Computed values

monoclinic zirconia, Zr-site Pd (PdZr), spin-1/2 center with charge -1 and roughly C1 symmetry; PBEsol on HSE06 geometries; net spin magnetization summed over all O sites 0.38 electrons; net spin magnetization summed over all Pd sites 0.58 electrons; net spin magnetization summed over all Zr sites 0.04 electrons
rutile (titanium dioxide), Ti-site vanadium, charge -1, spin 1, approx. D2h; HSE06; net spin magnetization summed over all O sites 0.09 electrons; net spin magnetization summed over all Ti sites 0.11 electrons; net spin magnetization summed over all V sites 1.80 electrons
ZrSiO4 [I41/amd], vacancy of O next to a vacancy of O, charge -3, spin 1/2, about C1 symmetry; r2SCAN on HSE06 geometries; net spin magnetization summed over all O sites 0.20 electrons; net spin magnetization summed over all Si sites 0.07 electrons; net spin magnetization summed over all Zr sites 0.73 electrons
alpha-quartz silica, vacancy–S defect pair (VO–SO), spin-1/2 center with charge +1 and roughly C1 symmetry; r2SCAN on HSE06 geometries (remark: this charge is never the stable one); net spin magnetization summed over all O sites 0.21 electrons; net spin magnetization summed over all S sites 0.10 electrons; net spin magnetization summed over all Si sites 0.69 electrons